| crystal | space group | system | functional | remark | result | observed |
|---|---|---|---|---|---|---|
| monoclinic WMoS₃Se | Pm | 2D slab, 2 layers thick | optB86b-vdW | doubtful | ionization energy 5.8 eV | - |
| RuAg2 | Fm-3m | (111) surface, 7.2 Å film | DFT-PBE | - | density of states at the Fermi level 0.841 states/eV per atom; spin polarisation near the Fermi level -71.96 %; largest spin moment on one atom 1.779 μB | - |
| C | - | N(C) defect in a sheet, in-plane strain εxx = εyy = +1.5%, 12.5% N | hybrid DFT (HSE06) | doubtful | calculated widest gap near the Fermi level 0.508 eV | - |
| orthorhombic Fe₃CoPdNi | Amm2 | (010) face, 5.5 Å thick film | DFT (r2SCAN) | doubtful: it includes the strain energy of another functional's geometry | surface energy 2.2 J/m2 | - |
| rhombohedral Cs₂PtCl₃I₃ | R3m | (11-20) face, 4.0 Å thick film | DFT-PBEsol | - | ionization energy 5.6 eV | - |
| rhombohedral KSbO₃ | R-3 | (11-20) face, 11.0 Å thick film | DFT-PBEsol | - | electron affinity 3.8 eV | - |
| orthorhombic CsI₃ | Pnma | (001) face, 10.5 Å thick film | MS2 | doubtful: it includes the strain energy of another functional's geometry | surface energy 0.1 J/m2 | - |
| Sc3Al2N5 | C2/m | - | DFT-PBEsol | - | lattice constant a 10.07 Å; lattice constant b 3.048 Å; lattice constant c 7.488 Å | - |
| monoclinic In₂AsSb | Cm | (010) face, 11.4 Å thick film | PET-OMat-S (machine-learned potential) | - | surface energy 0.2 J/m2 | - |
| As2O3 | Fdd2 | sheet, 2 layers | HSE06@PBE | - | calculated smallest direct gap 5.055 eV | bulk As2O3 (monoclinic, P21/c): band gap 4.0 eV |
| cubic BaCl₂ | - | (111) face, 16.7 Å thick film | DFT (LDA) | - | surface energy 0.3 J/m2 | - |
| BaPbTi2O6 | I4mm | - | RPBE | doubtful: it includes the strain energy of another functional's geometry | energy of formation -2.5 eV/atom | - |